DFT results

(001)-oriented AgAuTe surface (space group C2/m, monoclinic), 16.7 Å film by r²SCAN → specific surface energy 0.31 J/m2
molybdenum digermanide (MoGe2) (space group P6222, hexagonal), (0001) surface plane, 6.7 Å film by HSE06 (remark: doubtful: it includes the strain energy of another functional's geometry) → specific surface energy 1.74 J/m2
GeSiCSn (space group Pmm2), (010) surface, 16.9 Å film by r²SCAN → specific surface energy 1.17 J/m2
(100)-oriented PtPd5 surface (space group C2/m, monoclinic), 4.5 Å film by EAM (force field) → specific surface energy 1.64 J/m2
(10-11)-oriented MgNi6Ge6 surface (space group P6/mmm, hexagonal), 7.6 Å film by r²SCAN+rVV10 → specific surface energy 1.40 J/m2
nickel tantalate (NiTa2O6) (space group P42/mnm, tetragonal), (100) surface plane, 9.5 Å film by HSE06 → specific surface energy 1.18 J/m2
(100)-oriented SrMgPdGe2 surface (space group I-4m2, tetragonal), 6.4 Å film by PBEsol → specific surface energy 1.10 J/m2
Ir5Rh4 (space group I4/mmm), (100) surface, 12.1 Å film by PBEsol → specific surface energy 3.01 J/m2
(010)-oriented Ca2ZnO3 surface (space group Immm, orthorhombic), 14.0 Å film by LDA+U → specific surface energy 0.76 J/m2
Nb2WRuO8 (space group Cmmm), (010) surface, 3.4 Å film by vdW-DF3-opt2 (remark: doubtful: it includes the strain energy of another functional's geometry) → specific surface energy 1.26 J/m2
(10-10)-oriented AcOH surface (space group R-3m, rhombohedral), 3.6 Å film by HISS (remark: doubtful: it includes the strain energy of another functional's geometry) → specific surface energy 0.94 J/m2
cesium diiodobromide (CsI2Br) (space group Pnma, orthorhombic), (001) surface plane, 4.8 Å film by PET-MAD-S 1.6 (machine-learned potential) → specific surface energy 0.11 J/m2